Computed values

1. aqueous equilibrium [Cu(SO4)(H2O)5] + SO4²⁻ ⇌ [Cu(SO4)2(H2O)4]²⁻ + H2O, ligand, in any protonation state: sulfate: PBE0-D3(BJ)/SMD//B3LYP-D4 with no outer waters (remark: the same calculation in ωB97M-V/SMD missed its lab check; the method's mean absolute error on like measurements is 8.8 log units) base-10 logarithm of the binding constant K at 25 °C 9.1
2. rearranged form of bare β-Ga2O3(010), after replacing 7.3 O per nm² by 2 F each, reaction O(surface) + F2(g) → 2 F(surface) + 1/2 O2(g), 1.37 nm² cell: r2SCAN+rVV10 (remark: not checked against measurements; a rebuilt layer, which a real surface needn't reach) cumulative average reaction energy up to this coverage, starting from zero -5.16 eV
3. amorphous InGaZnO4 of low density (5.24 g/cm³), In atom (bonded to 5 O; 3.30 Å from the defect) at interstitial H (charge -1; as H on metal; nearest metals In at 1.8 Å, In at 2.8 Å, Ga at 3.0 Å, Zn at 3.2 Å and In at 3.3 Å): LAK on r2SCAN geometries (remark: such values missed their lab check, which had only other elements; a learned potential made the glass; usually not the lowest form at this charge; includes a lasting rearrangement of the glass) ¹¹⁵In quadrupolar coupling constant C_Q -143 MHz
4. amorphous In-Ga-Zn oxide (In:Ga:Zn = 5:1:6), Zn atom (bonded to 4 O; to 5 O without the defect; 3.77 Å from the defect) at an O vacancy (charge 0; the missing O was bonded to 1 In, 1 Ga and 1 Zn; nearest metals Zn at 1.5 Å, Ga at 1.7 Å, In at 2.7 Å, Zn at 3.2 Å and Zn at 3.4 Å): r²SCAN (remark: such values missed their lab check; a learned potential made the glass; it may ionize in a larger cell) ⁶⁷Zn quadrupolar coupling constant C_Q 15.6 MHz, electric-field-gradient (EFG) asymmetry η 0.66
5. substrate-free film of 10 cation layers cut parallel to (11-20) from a wurtzite-type GaN crystal (P63mc), with 4 H2O taken up on each face per 29 Å² cell: one-shot HSE06 on r2SCAN+rVV10 orbitals and geometries (remark: not checked against measurements; some molecules are loosely bound and turn easily; sensitive to the arrangement of H; the k-mesh can miss a band edge) mean electron affinity χ of the two faces, referenced to the bulk conduction band minimum 2.84 eV
6. Cl/Si(001)-(2×1) with rebonded SB-type steps, reaction GeH4(g) + Cl* → H* + GeH3Cl(g) (exchange with a surface group; the two bonds swap partners) at a surface Si atom that is rebonded to a step, 4.73 nm² cell: transition-state theory on ωB97M-V//r2SCAN+rVV10 with a CCSD(T) cluster correction (remark: not checked against measurements) log10 of the number of barrier crossings per second per free site from the gas at 1 Torr, 400 °C -9.0, log10 of the number of barrier crossings per second per free site from the gas at 1 Torr, 600 °C -6.2, log10 of the number of barrier crossings per second per free site from the gas at 1 Torr, 800 °C -4.4, log10 of the number of barrier crossings per second per free site from the gas at 1 Torr, 1000 °C -3.2, log10 of the rate coefficient in s⁻¹ for crossing the barrier out of the adsorbed state at 400 °C -1.7, log10 of the rate coefficient in s⁻¹ for crossing the barrier out of the adsorbed state at 600 °C 1.5
7. bare Mo(110), reaction MoCl5 → MoCl4* + Cl* at a full inhibitor layer of 1-hexyne (bound by BuCCH → C6H9* + ½ H2; 5.9 per nm²), less one molecule per cell,, 1.54 nm² cell: r2SCAN+rVV10 (remark: not checked against measurements; from a constrained structure, not a true saddle; the inhibitors move aside, over an unknown barrier; the top may be a constrained point on the way into the layer) transition-state energy relative to the separated reactants -0.83 eV
8. H-covered Si(001)-2×1, reaction H* + H* → H2(g) (recombinative desorption) at the two atoms of one dimer (Si-H and Ge-H), 2.36 nm² cell: ωB97M-V//r2SCAN+rVV10 with a CCSD(T) cluster correction (remark: r2SCAN+rVV10 missed its lab check on barriers; a higher saddle may lie on the way; other bonds change too; the surface rearranged as it relaxed) activation barrier 2.54 eV, reverse barrier height with respect to the products in their adsorbed state 0.68 eV